Computed values

With HSE06 on r²SCAN geometries, we obtain for a Zn atom (bonded to 4 O; 2.39 Å from the defect) at interstitial H (charge +1; as a hydroxyl; nearest metals Zn at 2.4 Å, Zn at 2.5 Å, Zn at 2.5 Å, Zn at 2.6 Å and In at 2.7 Å) in amorphous In-Zn oxide (In:Zn = 1:5) (remark: such values missed their lab check; a learned potential made the glass; the sign means little, as η is near 1) a ⁶⁷Zn quadrupole coupling C_Q (eQV_zz/h) of 19.0 MHz.
Calculations on a Zn atom (bonded to 4 O; 3.52 Å from the defect) at interstitial H (charge +1; as a hydroxyl; nearest metals Ga at 2.5 Å, Zn at 2.5 Å, Zn at 2.8 Å, Ga at 3.0 Å and Zn at 3.3 Å) in amorphous GaZnO_x (Ga/Zn = 1/2) with r2SCAN (remark: such values missed their lab check; a learned potential made the glass; includes a lasting rearrangement of the glass) yield a ⁶⁷Zn quadrupole coupling C_Q (eQV_zz/h) of 33.4 MHz and an electric-field-gradient (EFG) asymmetry η of 0.19.
Calculations on a Zn atom (bonded to 4 O; 2.74 Å from the defect) at an O vacancy holding one H (charge +1; as H on metal; the missing O was bonded to 1 In and 3 Zn; nearest metals Zn at 1.7 Å, In at 1.9 Å, Zn at 2.2 Å, Zn at 2.7 Å and In at 3.3 Å) in amorphous InZnO_x (In/Zn = 1/2) with LAK on r²SCAN geometries (remark: such values missed their lab check; a learned potential made the glass) yield a ⁶⁷Zn quadrupole coupling C_Q (eQV_zz/h) of 26.1 MHz.
Calculations on a Zn atom (bonded to 4 O at 1.95 to 2.05 Å) (the higher in coupling of 2 such) in amorphous GaZnO_x (Ga/Zn = 1/1) (defect-free quenched configuration #5) with r²SCAN with semicore states (remark: such values missed their lab check; a learned potential made the glass) yield a ⁶⁷Zn quadrupole coupling C_Q (eQV_zz/h) of 15.8 MHz.
With LAK on r²SCAN geometries, we obtain for a Zn atom (bonded to 4 O; 3.44 Å from the defect) at an O vacancy (charge +2; the missing O was bonded to 1 In and 3 Zn; nearest metals Zn at 2.1 Å, Zn at 2.1 Å, In at 2.5 Å, Zn at 2.8 Å and In at 3.3 Å) in amorphous InZnO_x (In/Zn = 1/3) (remark: such values missed their lab check; a learned potential made the glass) a ⁶⁷Zn quadrupole coupling C_Q (eQV_zz/h) of -21.4 MHz.